| formula | case | method | remark | log10 of the reactive sticking coefficient at 300 °C, neglecting site blocking by the layer |
|---|---|---|---|---|
| the reaction CH3CH2OH* → CH2CH2OH* + H* on Ru(0001) precovered with 2.5 acac per nm² | 1.59 nm² cell, acac: acetylacetonate | harmonic transition-state theory on RPBE//rev-vdW-DF2 | any barrier to entering the layer is left out | -16.0 |
| N$_2$H$_4$(ads) → NH$_2$NH(ads) + H(ads) on Mo(110) at a Cl precoverage of 5.3 nm⁻² | 1.12 nm² cell | harmonic transition-state theory on rev-vdW-DF2 | this method missed its lab check on clean surfaces' barriers; the layer rearranges into a higher form than its reference, and a lower one may exist; any barrier to entering the layer is left out | 0.0 |